ZnO, complex of a substitutional Ag impurity at the Zn site and a substitutional Li impurity at the Zn site, charge 0, spin 1, about Cs symmetry, nucleus: Zn with 4 O at 1.92 to 2.01 Å, 3.34 Å from the atom with the most spin, mean of 2 alike | hybrid DFT (HSE06) (remark: the sign means little, as η is near 1) | ⁶⁷Zn quadrupolar coupling constant CQ -13.2 MHz | ηQ 0.97
bond cleavage in CH3CH(CH3)OH* yielding CH3CH(CH3)O* and H* on the (111) facet of Ir after preadsorption of 1.9 C5H4Et per nm², surface cell area 1.61 nm² | RPBE//rev-vdW-DF2 | activation barrier relative to the adsorbed reactant 0.88 eV
MgO, complex of a substitutional B impurity at the Mg site and a substitutional N impurity at the O site, charge -1, spin 1/2, about Cs symmetry, nucleus: Mg with 5 O at 2.02 to 2.15 Å, 1 N at 2.09 Å and 1 B at 2.38 Å, 2.38 Å from the atom with the most spin | hybrid DFT (HSE06) (remark: this charge is never the stable one) | e²qQ/h for ²⁵Mg -7.48 MHz | ηQ 0.65 | Voronoi spin population of the atom 0.009 electrons | s-orbital spin population in the atom's PAW sphere 0.002 electrons | atomic d spin population ρd (PAW sphere) 0.001 electrons
gas-phase reaction AsCl2(hmds) + e⁻ → AsCl2⁻ + hmds, hmds: bis(trimethylsilyl)amido | r2SCAN-D4//ωB97X-D3(BJ) (remark: not checked against measurements; a ground state's spin is unsure) | minimum energy thermochemically required for the reaction at 0 K 1.33 eV
reaction chd* → cyclo[CH2CHCHCHCHCH]* + H* on Rh(111) precovered with 2.5 Me-amd per nm², 1.57 nm² cell, Me-amd: N,N'-dimethylacetamidinate, chd: 1,3-cyclohexadiene | harmonic transition-state theory on RPBE//rev-vdW-DF2 (remark: may be too fast, as any rise to the separated fragments isn't counted; the reactant is unbound in this method, so this means little) | log10 of the forward rate coefficient in s⁻¹ at 200 °C 9.5 | log10 of the forward rate coefficient in s⁻¹ at 300 °C 10.1 | log10 of the forward rate coefficient in s⁻¹ at 400 °C 10.5
TaB2 [P6/mmm], vacancy-mediated Y diffusion, substitutional on the Ta site, paired with V_Ta | PBEsol on r2SCAN geometries (remark: not checked against measurements) | vacancy–solute binding energy, positive for attraction 0.00 eV
amorphous Ga-Zn oxide (Ga:Zn = 1:5), O atom (bonded to 4 Zn; 2.39 Å from the defect) at an O vacancy holding two H (charge 0; as two H on metals; the missing O was bonded to 1 Ga and 3 Zn; nearest metals Ga at 1.6 Å, Zn at 2.1 Å, Zn at 2.2 Å, Zn at 3.0 Å and Zn at 3.5 Å) | HSE06 on r2SCAN geometries (remark: such values missed their lab check; a learned potential made the glass; includes a lasting rearrangement of the glass) | ¹⁷O C_Q -1.25 MHz
the gas-phase ion-pair formation e⁻ + SbMe2(OSiMe3) → SbMe2⁺ + OSiMe3⁻ + e⁻ | PBE0-D3(BJ)//ωB97X-D3(BJ) (remark: not checked against measurements) | minimum energy thermochemically required for the reaction at 0 K 8.34 eV
4H-SiC, complex of a substitutional Mg impurity at the Si site and a C interstitial, k configuration on the Si sublattice, M(q = -1) = 1 μ_B, M(q = -2) = 0 μ_B | HISS (remark: such values missed their lab check) | lattice relaxation energy in charge state -1, starting from the relaxed structure of charge state -2 0.59 eV | Huang–Rhys factor S for relaxation in charge state -1 from the geometry of charge state -2 7.5 | effective mode energy in charge state -1, one-dimensional -1/-2 configuration coordinate 74 meV | lattice relaxation energy in charge state -2, starting from the relaxed structure of charge state -1 0.59 eV | Huang–Rhys factor S for relaxation in charge state -2 from the geometry of charge state -1 7.4 | effective mode energy in charge state -2, one-dimensional -1/-2 configuration coordinate 75 meV
reaction cod* → cyclo[CCH2CH2CHCHCH2CH2CH]* + H* on Al/Cu-terminated θ-CuAl2(101), cod: 1,5-cyclooctadiene | harmonic transition-state theory on rev-vdW-DF2 (remark: this method missed its lab check on barriers) | log10 of the forward rate coefficient in s⁻¹ at 200 °C 2.2 | log10 of the forward rate coefficient in s⁻¹ at 300 °C 3.9 | log10 of the forward rate coefficient in s⁻¹ at 400 °C 5.0 | log10 of the reverse rate constant in s⁻¹ at 300 °C, per site at unit coverages 2.7 | common logarithm of the reaction probability per molecule striking the surface from the gas at 300 °C -7.1
ZrHfO4 [Pc], complex of a substitutional La impurity at the Hf site and a substitutional Y impurity at the Zr site, atomically ordered alloy, global-minimum geometry for each charge state q | hybrid DFT (HSE06) (remark: not checked against measurements) | lowest principal value of the force dipole tensor at defect charge q = 0 (positive when it dilates the crystal) 22.6 eV | intermediate eigenvalue of the elastic dipole tensor in charge state 0 (positive for lattice expansion) 27.8 eV | largest principal value of the elastic dipole tensor in charge state 0 (positive for lattice expansion) 34.2 eV
pristine Au(111), ordered monolayer of the thiol C11H24OS (R-SH → RS* + ½ H2, R = 11-hydroxyundecyl) | r2SCAN+rVV10 on rev-vdW-DF2 geometries (remark: not checked against measurements; without the metal adatoms that real thiolates bind; without the herringbone reconstruction; a small difference, which magnifies errors) | reaction energy per additional molecule as coverage goes from 3.92 to 4.58 nm⁻² (negative if favourable) -1.7 eV | reaction energy per additional molecule as coverage goes from 4.58 to 5.49 nm⁻² (negative if favourable) -1.1 eV